DFT results

compound, symmetry, theory, remark, bulk modulus divided by modulus of rigidity, longitudinal sound velocity [km s⁻¹], sound velocity vT (shear mode) [km s⁻¹], Debye velocity [km s⁻¹], Debye temperature (ΘD) [K], minimum phonon thermal conductivity [W m-1 K-1]
Zr₁₂ZnAl₃, "P4/mmm, No. 123", DFT-r2SCAN, "metallic, and in good metals electrons carry most of the heat", 1.81, 5.32, 3.00, 3.33, 361, 0.83
Hf₄FeP, "P4/mcc, No. 124", DFT-r2SCAN, "metallic, and in good metals electrons carry most of the heat", 2.42, 4.17, 2.15, 2.41, 273, 0.68
LaCoPdGe₂, "I-4m2, No. 119", DFT-r2SCAN, "metallic, and in good metals electrons carry most of the heat", 1.78, 4.86, 2.75, 3.06, 344, 0.82
Ba₂CuIn₃, "Cm, No. 8", DFT-r2SCAN, "metallic, and in good metals electrons carry most of the heat", 2.17, 2.92, 1.56, 1.74, 166, 0.35